| formula | space group | system | method | remark | result |
|---|---|---|---|---|---|
| Zn3MgSe4 | P-43m, cubic | Ag_{i}, ordered alloy, elemental reference states for all atomic chemical potentials | r2SCAN with HSE06 band edges | a lower state may be missing; not checked against measurements | formation energy with the Fermi level at midgap 1.45 eV; defect charge state q (EF at midgap) 1 e |
| bixbyite lanthanum oxide | - | Hf_{La}, Wyckoff 8a site with 6 O neighbours, mean distance 2.45 Å, chemical potentials set to the elemental phases | hybrid DFT (HSE06) | a lower state may be missing; a hybrid suits this metal reservoir poorly; not checked against measurements | formation energy with the Fermi level at midgap -0.71 eV; defect charge state q (EF at midgap) 1 e; defect formation energy at the valence band maximum (q = +1) -3.19 eV |
| Al3YN4 | Cm, monoclinic | Pb_{Y}, ordered alloy, elemental reference states for all atomic chemical potentials | rev-vdW-DF2 with HSE06 band edges | not checked against measurements | formation energy with the Fermi level at midgap 4.34 eV; defect charge state q (EF at midgap) 1 e |
| zinc-blende ZnS | F-43m | interstitial Au, with the pure elements as reservoirs | hybrid DFT (HSE06) | a lower state may be missing; not checked against measurements | formation energy with the Fermi level at midgap 2.77 eV; defect charge state q (EF at midgap) 1 e; defect formation energy at the valence band maximum (q = +1) 1.08 eV; defect formation energy at the valence band maximum (q = 0) 4.11 eV; defect formation energy at the valence band maximum (q = -1) 7.18 eV |
| CdMg3Te4 | P-43m, cubic | Ag_{Cd}, ordered alloy, elemental reference states for all atomic chemical potentials | r2SCAN+rVV10 with HSE06 band edges | not checked against measurements | formation energy with the Fermi level at midgap 1.27 eV; defect charge state q (EF at midgap) -1 e |
| zinc-blende cadmium telluride | - | Ni_{Cd}, chemical potentials referenced to the elemental phases | r2SCAN+rVV10 with HSE06 band edges | not checked against measurements | formation energy with the Fermi level at midgap 1.49 eV; defect charge state q (EF at midgap) 0.00 e |
| InAlP2 | P-4m2 | Si on In's site, with the pure elements as reservoirs | r2SCAN with HSE06 band edges | not checked against measurements | formation energy with the Fermi level at midgap 0.62 eV; defect charge state q (EF at midgap) 1 e |
| Al3GaP4 | P-43m, cubic | Fe_{Ga}, ordered alloy, elemental reference states for all atomic chemical potentials | hybrid DFT (HSE06) | a hybrid suits this metal reservoir poorly; not checked against measurements | formation energy with the Fermi level at midgap 1.19 eV; defect charge state q (EF at midgap) -1 e; defect formation energy at the valence band maximum (q = 0) 1.32 eV; defect formation energy at the valence band maximum (q = -1) 2.34 eV |
| wurtzite beryllium oxide | P63mc, hexagonal | Er_{Be}, chemical potentials referenced to the elemental phases | rev-vdW-DF2 with HSE06 band edges | the guest's 4f shell is frozen; not checked against measurements | formation energy with the Fermi level at midgap 4.03 eV; defect charge state q (EF at midgap) 1 e |
| rhombohedral bismuth telluride | - | Be_{Bi}, chemical potentials referenced to the elemental phases | r2SCAN+rVV10 with HSE06 band edges | not checked against measurements | formation energy with the Fermi level at midgap 0.61 eV; defect charge state q (EF at midgap) -1 e |
| luzonite AlGa3As4 | P-43m, cubic | Ca_{Al}, ordered alloy, elemental reference states for all atomic chemical potentials | rev-vdW-DF2 with HSE06 band edges | not checked against measurements | formation energy with the Fermi level at midgap 0.81 eV; defect charge state q (EF at midgap) -1 e |
| α-germanium selenide | - | Bi_{Ge}, chemical potentials referenced to the elemental phases | r2SCAN+rVV10 with HSE06 band edges | not checked against measurements | formation energy with the Fermi level at midgap 0.17 eV; defect charge state q (EF at midgap) 1 e |
| Al4Sb3As | P-43m, cubic | Se_{Sb}, ordered alloy, elemental reference states for all atomic chemical potentials | r2SCAN+rVV10 with HSE06 band edges | not checked against measurements | formation energy with the Fermi level at midgap -0.79 eV; defect charge state q (EF at midgap) 1 e |
| cubic Sc2O3 | Ia-3 | Br on O's site, with the pure elements as reservoirs | rev-vdW-DF2 with HSE06 band edges | not checked against measurements | formation energy with the Fermi level at midgap 5.30 eV; defect charge state q (EF at midgap) 1 e |
| alpha-tellurium dioxide | P41212, tetragonal | Ir_{Te}, chemical potentials referenced to the elemental phases | hybrid DFT (HSE06) | a hybrid suits this metal reservoir poorly; not checked against measurements | formation energy with the Fermi level at midgap 2.71 eV; defect charge state q (EF at midgap) -1 e; defect formation energy at the valence band maximum (q = +2) 1.16 eV; defect formation energy at the valence band maximum (q = +1) 1.82 eV; defect formation energy at the valence band maximum (q = 0) 3.12 eV; defect formation energy at the valence band maximum (q = -1) 4.80 eV |
| zinc-blende aluminum phosphide | - | aluminum-site bismuth, with the pure elements as reservoirs | rev-vdW-DF2 with HSE06 band edges | not checked against measurements | formation energy with the Fermi level at midgap 3.03 eV; defect charge state q (EF at midgap) 1 e |
| Zn7MgSe8 | F-43m, cubic | O_{Se}, ordered alloy, 16e Wyckoff site, Zn3Mg1 coordination, average bond length 2.47 Å, chemical potentials of the pure elements | hybrid DFT (HSE06) | not checked against measurements | formation energy with the Fermi level at midgap -0.88 eV; defect charge state q (EF at midgap) 0.00 e; defect formation energy at the valence band maximum (q = 0) -0.88 eV |
| cubic Y2O3 | Ia-3 | Fe on Y's site, on the 8a site with 6 O neighbours at a mean 2.28 Å, with the pure elements as reservoirs | r2SCAN with HSE06 band edges | not checked against measurements | formation energy with the Fermi level at midgap 6.52 eV; defect charge state q (EF at midgap) 0.00 e |
| inverse spinel zinc orthostannate | P4122, tetragonal | As_{Sn}, chemical potentials referenced to the elemental phases | hybrid DFT (HSE06) | not checked against measurements | formation energy with the Fermi level at midgap 0.59 eV; defect charge state q (EF at midgap) 1 e; defect formation energy at the valence band maximum (q = +1) -1.06 eV |
| rhombohedral lanthanum aluminate | - | Li_{i}, chemical potentials referenced to the elemental phases | rev-vdW-DF2 with HSE06 band edges | a lower state may be missing; not checked against measurements | formation energy with the Fermi level at midgap 1.45 eV; defect charge state q (EF at midgap) 1 e |
| 2H-MoTe2 | P63/mmc | interstitial Cr, with the pure elements as reservoirs | r2SCAN+rVV10 with HSE06 band edges | a lower state may be missing; not checked against measurements | formation energy with the Fermi level at midgap 1.62 eV; defect charge state q (EF at midgap) 1 e |
| Al3InP4 | P-43m, cubic | C_{Al}, ordered alloy, elemental reference states for all atomic chemical potentials | rev-vdW-DF2 with HSE06 band edges | not checked against measurements | formation energy with the Fermi level at midgap 4.80 eV; defect charge state q (EF at midgap) 1 e |
| YAG (YAG) | Ia-3d, cubic | Be_{Al}, 24d Wyckoff site, 4-fold oxygen coordination, average distance 1.77 Å, chemical potentials equal to those of the pure elements | r2SCAN with HSE06 band edges | not checked against measurements | formation energy with the Fermi level at midgap 2.32 eV; defect charge state q (EF at midgap) -1 e |
| tausonite (strontium titanate) | - | Li_{Ti}, chemical potentials referenced to the elemental phases | rev-vdW-DF2 with HSE06 band edges | not checked against measurements | formation energy with the Fermi level at midgap 6.36 eV; defect charge state q (EF at midgap) -3 e |